* CuNiCr2O8 (C2/m): r2SCAN+U closest Cr–O contact distance 1.61 Å, closest Cu–O contact distance 1.91 Å, closest Ni–O contact distance 2.00 Å
* cubic potassium zinc trifluoride: r2SCAN meta-GGA closest Zn–F contact distance 2.02 Å, closest K–F contact distance 2.86 Å
* orthorhombic sodium metatantalate (Pnma): r2SCAN with spin–orbit coupling valence-band spin splitting 0.00 meV, linear-in-k valence-band spin-splitting parameter 0.00 eV Å, energy separation of the spin-split conduction bands 0.00 meV, k-linear conduction-band spin-splitting coefficient 0.00 eV Å
* NbNi3Al2 (P4/mmm): r2SCAN meta-GGA color coordinate L* 72, CIELAB a* (+ red, − green) -3, b* coordinate in CIELAB colour space -4, chroma C* 5